According to RPBE//rev-vdW-DF2, NH<sub>2</sub>NH adsorbed on Mo(110) with a precoverage of 2.9 (CH<sub>3</sub>)<sub>3</sub>CN nm⁻² (periodic surface cell of 1.75 square nanometres) (remark: the same calculation in rev-vdW-DF2 missed its lab check on clean surfaces; the clean surface's cell may differ in width) has a coverage-induced change in adsorption energy from the clean surface (positive if weaker) of 0.69 eV.
At the r²SCAN+rVV10//rev-vdW-DF2 level, atomic H coadsorbed with acetylacetonate on Rh(111) (acac preadsorbed at 1.3 per nm²) (1.57 nm² cell, acac: acetylacetonate) (remark: the same calculation in rev-vdW-DF2 missed its lab check on clean surfaces; the slab's lower magnetic state isn't used; the clean surface's cell may differ in width) shows a coverage-induced change in adsorption energy from the clean surface (positive if weaker) of 0.01 eV.
According to RPBE//rev-vdW-DF2, NiCp adsorbed on Al/Ni-terminated NiAl(110) precovered with 1.8 Ni(Cp) per nm² (periodic surface cell of 1.64 square nanometres) (remark: the same calculation in rev-vdW-DF2 missed its lab check on clean surfaces; the clean surface's cell may differ in width) has a coverage-induced change in adsorption energy from the clean surface (positive if weaker) of 0.30 eV.
According to r²SCAN+rVV10//rev-vdW-DF2, H<sub>2</sub>(ad) on an Ir(111) slab preloaded with 2.5 C5H4Et groups per nm² (periodic surface cell of 1.61 square nanometres) (remark: the same calculation in rev-vdW-DF2 missed its lab check on clean surfaces; it may split as it lands; the clean surface's cell may differ in width) has a coverage-induced change in adsorption energy from the clean surface (positive if weaker) of -0.04 eV.
At the rev-vdW-DF2 level, RuO<sub>4</sub> adsorbed on Ru(0001) with a precoverage of 7.9 NH nm⁻² (periodic surface cell of 1.02 square nanometres) (remark: this method missed its lab check on clean surfaces; the layer rearranges into a higher form than its reference, and a lower one may exist; an adsorbed state may be short-lived; it may split as it lands; a ligand has nearly left the adsorbed molecule) shows a coverage-induced change in adsorption energy from the clean surface (positive if weaker) of 1.19 eV.
According to r²SCAN+rVV10//rev-vdW-DF2, Ti(N(CH3)2)2Cl2 adsorbed on Si-terminated C54-TiSi2(111) precovered with 17.6 Si per nm² (1.36 nm² cell) (remark: the same calculation in rev-vdW-DF2 missed its lab check on clean surfaces; the surface itself rearranges; the layer rearranges into a lower form than its reference; the layer has a lower arrangement that the search missed; the search may have missed a lower arrangement of the layer; it binds differently on the clean surface) has a coverage-induced change in adsorption energy from the clean surface (positive if weaker) of 1.02 eV.
At the RPBE//rev-vdW-DF2 level, SiH<sub>2</sub>Cl on Ni/Si-terminated NiSi(111) with preadsorbed acac (1.9 nm⁻²) (1.54 nm² cell, acac: acetylacetonate) (remark: the same calculation in rev-vdW-DF2 missed its lab check on clean surfaces; the clean surface's cell may differ in width) shows a coverage-induced change in adsorption energy from the clean surface (positive if weaker) of 0.43 eV.
At the optB88-vdW//rev-vdW-DF2 level, atomic H adsorbed on Al-terminated θ-CuAl2(001) precovered with 2.7 (Cp) per nm² (periodic surface cell of 1.83 square nanometres) (remark: the same calculation in rev-vdW-DF2 missed its lab check on clean surfaces; the clean surface's cell may differ in width) shows a coverage-induced change in adsorption energy from the clean surface (positive if weaker) of 0.10 eV.
According to r²SCAN+rVV10//rev-vdW-DF2, tmeda adsorbed on Co/Si-terminated CoSi(100) precovered with 15.4 Si per nm² (1.56 nm² cell, tmeda: tetramethylethylenediamine) (remark: the same calculation in rev-vdW-DF2 missed its lab check on clean surfaces; the surface itself rearranges; an adsorbed state may be short-lived; the layer is metastable; the slab's lower magnetic state isn't used; the clean surface's cell may differ in width) has a coverage-induced change in adsorption energy from the clean surface (positive if weaker) of 0.94 eV.
According to rev-vdW-DF2, SiH<sub>3</sub>SiHSiH<sub>3</sub>* on Si-terminated CoSi<sub>2</sub>(111) precovered with 16.1 Si*/nm² (periodic surface cell of 1.12 square nanometres) (remark: this method missed its lab check on clean surfaces; a bond is so stretched that an adsorbate may be little more than its pieces; an adsorbed state may be short-lived) has a coverage-induced change in adsorption energy from the clean surface (positive if weaker) of 0.60 eV.